{"compound": "TlCdGaF6 (thallium cadmium gallium fluoride)", "space_group": "Imma", "method": "r²SCAN+SOC", "spin-orbit-induced spin splitting in the valence band [meV]": 0.00, "spin-splitting parameter α of the valence band [eV Å]": 0.00, "SOC-induced conduction-band spin splitting [meV]": 0.00, "conduction band spin splitting parameter αc [eV Å]": 0.00}
{"compound": "Ba4Zr3TiO12", "space_group": "I4mm", "method": "r²SCAN shifted to the HSE06 gap", "n(0)": 2.09, "electronic contribution to the dielectric constant": 4.36, "RI at 589 nm": 2.14, "optical birefringence (λ → ∞)": 0.004, "Δn at 589 nm": 0.005, "Abbe value": 30}
{"compound": "CsK2In3Cl6 (cesium potassium indium chloride)", "space_group": "C2/m", "method": "r²SCAN+rVV10", "CBM effective mass [m_e]": 0.62}
{"compound": "Ca3TeSe2", "space_group": "Immm", "method": "r²SCAN+rVV10", "average net Bader charge per Ca atom [e]": 1.49, "average net Bader charge per Te atom [e]": -1.45, "average net Bader charge per Se atom [e]": -1.51}